Calculations on monoclinic CdSiAsP in Cc with GW (G0W0 from r2SCAN) yield a computed electronic band gap of 1.95 eV.

With r²SCAN, we obtain for orthorhombic Mg5Bi in Pmmn (remark: metallic, and in good metals electrons carry most of the heat) a B/G of 2.56, a longitudinal acoustic velocity of 4.03 km s⁻¹, a shear-wave speed c_s of 2.04 km s⁻¹, an average sound speed v_avg of 2.29 km s⁻¹, a Debye temperature T_D of 237 K and a minimum phonon thermal conductivity of 0.55 W/mK.

Calculations on tetragonal La4Rh2Au in I-42d with r²SCAN yield a density of states at the Fermi level of 0.95 per eV per atom.

With r2SCAN+rVV10, we obtain for monoclinic LaIn2SnTe4 in P2/m a reflectivity at 450 nm of 49 %, a reflectivity at 550 nm of 47 %, a reflectivity at 633 nm of 48 % and a reflectivity at 650 nm of 48 %.

Calculations on Mg2NiGa8 in P4/mmm with r²SCAN yield a formation enthalpy of -0.11 eV atom⁻¹.

Calculations on Al2GeS4 in C2/m with HSE yield a computed minimum direct energy gap of 2.07 eV and a computed SOC-corrected band gap of 0.93 eV.

With HSE, we obtain for hexagonal Ca2CuZn2As3 in P63/mmc a computed minimum direct energy gap of 0.83 eV and a computed SOC-corrected band gap of 0.78 eV.

Calculations on orthorhombic V2Ru5Si in Pbam with r²SCAN yield a ratio of absorption cross-section to particle volume for a small sphere suspended in water at wavelengths of 400 to 700 nm of 6.2 μm²/μm³ and a ratio of absorption cross-section to particle volume for a small sphere suspended in water at wavelengths of 700 to 1350 nm of 2.0 μm²/μm³.

Calculations on tetragonal CaMg4Zn2 in P42/mnm with r²SCAN yield a number of 3d electrons per zinc atom in filled states of 10 and a barycentre of the filled part of the Zn 3d band referenced to the Fermi energy of -7.45 eV.

Calculations on rhombohedral Sc4Pd2Ga in R-3m with r²SCAN yield a partial DOS of Sc 3d states at E_F per eV and Sc atom of 1.07, a partial DOS of Pd 4d states at E_F per eV and Pd atom of 0.19, a partial DOS of Ga 4s states at E_F per eV and Ga atom of 0.051 and a partial DOS of Ga 4p states at E_F per eV and Ga atom of 0.26.

Calculations on monoclinic C3H5CuIN3S in P21/c with r2SCAN+rVV10 yield a pressure derivative of the band gap of -45.2 meV/GPa, a computed hydrostatic deformation potential of the gap (dE_g/dlnV) of 0.66 eV, a computed change in the smallest direct energy gap per unit volumetric strain of 0.66 eV and a modulus of hydrostatic compression of 14.5 GPa.

With r²SCAN, we obtain for orthorhombic Sr3AgGa2 in Cmmm a worst-axis ρ_0λ of 18.4 ×10⁻¹⁶ Ω m².